First-principles data

Cs2MnSnO4 (space group I-4) by r2SCAN+U shifted to the HSE06 gap => refractive index at long wavelengths 1.84, electronic permittivity 3.37, refractive index at 589 nm 1.89, birefringence at long wavelengths 0.028, birefringence at 589 nm 0.020, onset of direct absorption at 1 per μm 2.78 eV
La2AgInSe5 (space group Pnma) by r2SCAN+rVV10 => formation energy -1.54 eV per atom
NbNi2Te3 (space group P21/m) by HSE06 => computed band gap with spin-orbit coupling 0.00 eV
La9Mg5Ni4 (space group P4/mmm) by r2SCAN => states at the Fermi level 0.84 per eV per atom
BaTi2O5 (space group Pnma) by r2SCAN => computed least direct gap slope with log volume 1.02 eV, hydrostatic bulk modulus 99.0 GPa
CaLaB12 (space group Fm-3m) by r2SCAN => unscreened plasma energy of free electrons 4.02 eV, lowest plasmon 1.46 eV, width of clear window above plasmon 0.61 eV, sunlight absorbed by an opaque piece 60 %, daylight through a 10 nm film 66 %, mean interband ε2 from 800 to 2500 nm 5.6
SrCa2MgRh (space group P4/mmm) by r2SCAN => field gradient Vzz (Rh) -8.18 ×10²¹ V/m², field gradient's asymmetry (Rh) 0.00
NaLiUCl6 (space group P-31c) by r2SCAN+U => magnetisation 0.098 T
HfTi2Mn (space group Immm) by r2SCAN => formation energy -0.06 eV per atom
GdPdSb (space group P63mc) by r2SCAN => electrons per atom (filled shells, Sb 5s) 1.5, band centre from the Fermi level (filled shells, Sb 5s) -10.28 eV, electrons per atom (filled shells, Sb 5p) 3.7, band centre from the Fermi level (filled shells, Sb 5p) -3.42 eV
LaMg2Rh2 (space group I4/mmm) by r2SCAN => reflectance (450 nm) 56 %, reflectance (550 nm) 54 %, reflectance (633 nm) 56 %, reflectance (650 nm) 56 %
MnWO4 (space group Cmcm) by r2SCAN+U => distance to the next valence band of its spin 0.00 eV
ordered BaIn0.5Ga1.5 (space group Cm) by r2SCAN => resistivity times mean free path along worst axis 82.9 ×10⁻¹⁶ Ω m²
Y4Ni3Si (space group Pmm2) by r2SCAN => interband ε2 (0.5 eV) 61, interband ε2 (0.75 eV) 45, interband ε2 (1 eV) 34, interband ε2 (1.25 eV) 30, interband ε2 (1.5 eV) 28, interband ε2 (2 eV) 18
Sr3Ge5 (space group P-62m) by r2SCAN => interband ε2 (0.5 eV) 8.2, interband ε2 (0.75 eV) 15, interband ε2 (1 eV) 12, interband ε2 (1.25 eV) 9.2, interband ε2 (1.5 eV) 9.2, interband ε2 (2 eV) 20
Ti6IrSb (space group Pm-3), 121Sb Mössbauer spectrum by r2SCAN => isomer shift against InSb (Sb) 2.60 mm/s, quadrupole coupling (Sb) -0.08 mm/s, field gradient Vzz (Sb) 0.177 ×10²¹ V/m², field gradient's asymmetry (Sb) 0.82
ScTiCu4Al2 (space group P4/mmm) by r2SCAN => reflectance (450 nm) 38 %, reflectance (550 nm) 39 %, reflectance (633 nm) 47 %, reflectance (650 nm) 49 %
HfPtCuZn (space group F-43m) by r2SCAN => formation energy -0.60 eV per atom
SrMg6In6 (space group Immm) by r2SCAN => states at the Fermi level per eV per atom of its element (Sr 4d) 0.36, states at the Fermi level per eV per atom of its element (In 5s) 0.087, states at the Fermi level per eV per atom of its element (In 5p) 0.38
HfZr2NiIr2Ga3 (space group Amm2) by r2SCAN => interband ε2 (0.5 eV) 34, interband ε2 (0.75 eV) 25, interband ε2 (1 eV) 24, interband ε2 (1.25 eV) 31, interband ε2 (1.5 eV) 32, interband ε2 (2 eV) 24
Tl2TiS3 (space group P21/m) by r2SCAN+rVV10 => formation energy -1.00 eV per atom
YNiIn6 (space group P4/mmm) by r2SCAN => colour CIELAB (L*) 85, colour CIELAB (a*) 0.00, colour CIELAB (b*) -1, colour CIELAB (C*) 1
ordered Hf0.75Ti0.25Zn (space group P4/mmm) by r2SCAN => mean Bader basin volume (Hf) 16.6 Å³, mean Bader basin volume (Ti) 12.3 Å³, mean Bader basin volume (Zn) 18.5 Å³
In2GaF5 (space group C2/c) by r2SCAN+rVV10 => hole density of states mass 3.3 m_e, effective density of valence states at 300 K 1.5e+20 per cm³, distance to the next valence band 0.19 eV
Heusler Co2FeSi by r2SCAN => permittivity at 633 nm (ε1) 25, permittivity at 633 nm (ε2) 19
CaLaAu2Zn2 (space group P-3m1) by r2SCAN => interband ε2 (3 eV) 6.6, interband ε2 (5 eV) 7.3
KVS3 (space group P21/m) by r2SCAN+rVV10 => plasma frequency 0.34 eV, rms Fermi velocity 1.68 ×10⁵ m/s, resistivity times mean free path 786 ×10⁻¹⁶ Ω m², lowest plasma frequency 0.12 eV, highest plasma frequency 0.54 eV, resistivity times mean free path along best axis 347 ×10⁻¹⁶ Ω m²
MnFeF4 (space group P21/c) by HSE06 => computed least direct gap 3.62 eV
Ni2IrPd (space group R-3m) by r2SCAN => colour CIELAB (L*) 88, colour CIELAB (a*) 0.00, colour CIELAB (b*) 5, colour CIELAB (C*) 5
Pd6CuSb (space group C2/m) by r2SCAN => absorption of a small sphere in water (400 to 700 nm) 18 μm²/μm³, absorption of a small sphere in water (700 to 1350 nm) 4.2 μm²/μm³
NaTl2TiF6 (space group I4/mmm) by r2SCAN+U => sizes of spin moments (with spin-orbit coupling, Ti) 0.71 μB, net spin moment (with spin-orbit coupling) 1.00 μB per formula unit
PdAu4 (space group C2/m) by r2SCAN => volume 17.1 Å³ per atom